First-principles data

| compound | space group | case | theory | remark | result |
|---|---|---|---|---|---|
| NiPt | P2/m, no. 10 | +3% uniaxial strain along [001] | GGA-PBEsol | - | longest Pt–X distance (X = first-shell neighbor) 2.795 Å; avg. transverse strain ε_T -0.863 % |
| GePt2Se2Sn | P21, no. 4 | -1.5% biaxial strain in the (001) plane | HSE | - | longest Pt–X distance (X = first-shell neighbor) 2.642 Å; strain along the (001) plane normal 0.895 % |
| MnFe3PtNi | Pmm2 | at 2.5 GPa | GGA-PBEsol | doubtful | longest Pt–X distance (X = first-shell neighbor) 2.599 Å; change in cell volume -1.203 % |
| SnPt3S3Se5 | Pm | -1% biaxial strain in the (001) plane | r2SCAN+D3(BJ) | - | longest Pt–X distance (X = first-shell neighbor) 2.515 Å; strain along the (001) plane normal 1.737 % |
| Ge4Ni3Pt3 | Cm, no. 8 | at 10 GPa | r²SCAN | - | longest Pt–X distance (X = first-shell neighbor) 2.852 Å; change in cell volume -5.245 % |
| Mn3Co2PtNi2 | Fmm2 | -1.2% biaxial strain in the (001) plane | GGA-PBEsol | doubtful | longest Pt–X distance (X = first-shell neighbor) 2.567 Å; strain along the (001) plane normal 1.113 % |
| PtS8Sn2Ti | Cm, no. 8 | at 1 GPa | r2SCAN+rVV10 | - | longest Pt–X distance (X = first-shell neighbor) 2.396 Å; change in cell volume -3.019 % |
| Cu8PbPt6Sn | P-1, no. 2 | -1.5% biaxial strain in the (001) plane | r²SCAN | - | longest Pt–X distance (X = first-shell neighbor) 2.854 Å; strain along the (001) plane normal 1.724 % |
| AgAuGa4Pt2 | Pm, no. 6 | +2% biaxial strain in the (010) plane | r²SCAN | - | longest Pt–X distance (X = first-shell neighbor) 2.619 Å; strain along the (010) plane normal -3.093 % |
| Cu7Pt5 | Cm, no. 8 | +1.5% biaxial strain in the (001) plane | r²SCAN | - | longest Pt–X distance (X = first-shell neighbor) 2.791 Å; strain along the (001) plane normal -2.283 % |
| Ni3Pt3Ti2 | Pmmm, no. 47 | +0.5% uniaxial strain along [010] | r²SCAN | - | longest Pt–X distance (X = first-shell neighbor) 2.733 Å; avg. transverse strain ε_T -0.168 % |
| TaPt6Pb | Amm2 | +1% biaxial strain in the (100) plane | r²SCAN | - | longest Pt–X distance (X = first-shell neighbor) 3.168 Å; strain along the (100) plane normal -1.166 % |
| PtS4Ta | P2/m, no. 10 | at 2 GPa | r2SCAN+D3(BJ) | - | longest Pt–X distance (X = first-shell neighbor) 2.418 Å; change in cell volume -4.673 % |
| C16H12N2O8PtS4 | P-1, no. 2 | at 2 GPa | r2SCAN+D3(BJ) | - | longest Pt–X distance (X = first-shell neighbor) 2.304 Å; change in cell volume -8.786 % |
| CoNi4PdPt2Si4 | Amm2, no. 38 | - | r²SCAN | - | longest Pt–X distance (X = first-shell neighbor) 2.980 Å |
| MoWPt4 | C2/m | -1.6% biaxial strain in the (100) plane | r²SCAN | - | longest Pt–X distance (X = first-shell neighbor) 2.815 Å; strain along the (100) plane normal 1.088 % |
| Ge4Ni3Pt | Pm, no. 6 | +4.5% uniaxial strain along [010] | r²SCAN | - | longest Pt–X distance (X = first-shell neighbor) 2.938 Å; avg. transverse strain ε_T -1.566 % |
| SnPt2Se6 | C2/m | +0.5% uniaxial strain along [010] | r2SCAN+D3(BJ) | - | longest Pt–X distance (X = first-shell neighbor) 2.522 Å; avg. transverse strain ε_T -0.165 % |
| CoNi2PtSi5 | Imm2, no. 44 | +4.5% biaxial strain in the (001) plane | r²SCAN | - | longest Pt–X distance (X = first-shell neighbor) 2.796 Å; strain along the (001) plane normal -5.507 % |
| PtSiZr | Pnma, no. 62 | - | r²SCAN | - | longest Pt–X distance (X = first-shell neighbor) 2.563 Å |
| CuNb16Pt | Cmmm, no. 65 | - | r²SCAN | - | longest Pt–X distance (X = first-shell neighbor) 2.826 Å |
| Nb2PtS6 | C2/m, no. 12 | at 3 GPa | r2SCAN+D3(BJ) | - | longest Pt–X distance (X = first-shell neighbor) 2.325 Å; change in cell volume -5.744 % |
| Co4Pt3Mn2 | C2/m | -1.2% biaxial strain in the (001) plane | GGA-PBEsol | - | longest Pt–X distance (X = first-shell neighbor) 2.708 Å; strain along the (001) plane normal 1.234 % |
| PdPt5 | C2/m, no. 12 | -1.5% uniaxial strain along [010] | r²SCAN | - | longest Pt–X distance (X = first-shell neighbor) 2.815 Å; avg. transverse strain ε_T 0.560 % |